Simulation summary

1. LaGa (C2/c), Sn substituting for Ga, 1 in 14: PBEsol energy of substitution -0.48 eV
2. orthorhombic Mg$_8$Au$_3$Bi$_2$ (Cmmm), neutral $\mathrm{V_{Mg}}$ (11-fold site), 26-atom cell, from the pure elements: r2SCAN+rVV10 ΔE$_f$ 1.39 eV
3. W2Pt4Ni3, (100) film, about 8 Å thick (on the ordered crystal's own axes): HSE06 DOS near E$_F$ (about ±0.2 eV) 0.452 states/eV per atom
4. Ga6PAs4Sb (Cm), neutral Ga interstitial, 36-atom cell, from the pure elements: r²SCAN (remark: doubtful) ΔE$_f$ 2.60 eV
5. Y4SiAs2Se (I-4m2), (100) surface, 14.3 Å film: HSE06 WF 3.91 eV
6. InGa5AlAs7 (R3m), neutral Ga vacancy (site 2 of 5), 42-atom cell: AM05 (remark: doubtful) net spin magnetisation per cell 1 Bohr magnetons
7. monoclinic MnPtSe$_4$ (C2/m), $\mathrm{Cr_{Mn}}$, 1 in 6: r²SCAN (remark: not the ground state; doubtful: it includes the strain energy of another functional's geometry) energy of substitution -0.18 eV
8. trigonal ordered PtSe$_{1.8}$Te$_{0.2}$ (P3m1), neutral $\mathrm{Te_{i}}$, 45-atom cell: GFN1-xTB (tight binding) DOS near E$_F$ (about ±0.4 eV) 0.340 states/eV per atom
9. (10-10)-oriented trigonal Sr$_2$PtIn$_6$ surface (P-3m1), 17.1 Å film: PBEsol E$_{surf}$ 0.59 J m⁻²
10. (110)-oriented tetragonal Sc$_5$IrPt$_4$ surface (P4/mmm), 9.3 Å film: PET-OMat-S (machine-learned potential) E$_{surf}$ 1.16 J m⁻²
11. AuIn2 (Fm-3m), Mo substituting for Au, 1 in 8: PBEsol DOS near E$_F$ (about ±0.4 eV) 0.402 states/eV per atom
12. (010)-oriented monoclinic TaMo surface (C2/m), 4.5 Å film: HISS+SOC calculated energy gap 0.00 eV
13. hexagonal Nb$_3$S$_4$ (P6$_3$/m), $\mathrm{C_{S}}$ (4-fold site), 6.25% C: HSE12 DOS near E$_F$ (about ±0.4 eV) 0.133 states/eV per atom
14. orthorhombic La$_2$PtPd$_5$ (Pbam): r²SCAN DOS near E$_F$ (about ±0.4 eV) 0.287 states/eV per atom
15. ferroelectric orthorhombic hafnium oxide, $\mathrm{H_{O}}$ (4-fold site), 6.25% H: AM05 net spin magnetisation per cell 0.998 Bohr magnetons, maximum local spin moment 0.180 Bohr magnetons
16. rhombohedral ordered Mg$_{0.8}$Zn$_{0.2}$Se (R3m): PBEsol incompressibility 51 GPa
17. RbLiTeCl6 (P312), neutral Cu interstitial, 27-atom cell: r²SCAN (remark: doubtful: the cell, or its vacuum, may be too small for this result) maximum atomic displacement in the host lattice 0.871 Å
18. (010)-oriented monoclinic Rb$_2$NaMnO$_4$ surface (P2$_1$/m), 14.9 Å film: r²SCAN electron affinity 2.47 eV
19. Mg4TeSe3 (Pm-3m): LDA onset energy of strong light absorption (abs. coeff. 10/μm) 3.040 eV, R at 589 nm 26.67 %, n at 589 nm 3.135, imaginary refractive index (589 nm) 0.031, n at 193 nm 2.125, imaginary refractive index (193 nm) 2.589
20. rhombohedral ordered Mg$_{0.2}$Cd$_{0.8}$Te (R3m): HISS calculated width of the largest electronic gap close to E$_F$ 2.114 eV, calculated energy gap between occupied and unoccupied states 2.114 eV
21. Bi3SbTe2 (C2/c), (010) surface, 20.9 Å film: BEEF-vdW WF 4.14 eV
22. Ti3MoZn2 (Cmmm): SevenNet-0 (machine-learned potential) volume 15.7 A^3/atom
23. orthorhombic Ru$_3$CoRh$_2$Al$_6$ (Cmmm), $\mathrm{Ni_{Co}}$, 1 in 4: HSE06 energy of substitution -0.85 eV
24. rhombohedral Cd$_4$Zn$_3$S$_5$Te$_2$ (R3m), neutral $\mathrm{V_{S}}$ (site 3 of 5), 42-atom cell: HISS+SOC calculated energy gap between occupied and unoccupied states 0.174 eV